Crystal	Space group	Theory	ΔE$_f$ [eV/atom]
ordered Hf$_{0.5}$Ti$_{0.5}$As	P$\bar{6}$m2	r²SCAN	-1.1
Cr2Fe5SiB2	P4/mbm	r²SCAN	-0.1
ZrZnIn	Amm2	r²SCAN	-0.4
Ca$_3$Pt$_8$Ga	R3m	r²SCAN	-0.8
BaCu$_3$F$_9$	Amm2	r²SCAN	-2.3
MgCr$_2$Te$_4$	Fd$\bar{3}$m	r²SCAN+rVV10	-0.6
C$_{22}$H$_{28}$MnN$_4$O$_6$	P$\bar{1}$	r²SCAN+rVV10	-0.3
Li$_3$Mg$_2$UO$_6$	C2/m	r²SCAN+U	-2.8
Na$_2$Li$_2$NiTeO$_6$	C2	r²SCAN+U	-1.8
YRh$_3$Si$_7$	R$\bar{3}$c	r²SCAN	-0.7
Bi(HSeO3)(SeO3)	Cmc21	r²SCAN+rVV10	-1.0
C2H4AgN5O5	Cc	r²SCAN+rVV10	-0.4
Cs$_2$K$_3$NaI$_6$	C2/m	r²SCAN+rVV10	-1.6
YPd5Ge	P4/mmm	r²SCAN	-0.8
NaRu$_2$(P$_2$O$_7$)$_2$	P$\bar{1}$	r²SCAN	-2.0
Sr$_5$Au$_5$Zn$_2$	C2/m	r²SCAN	-0.7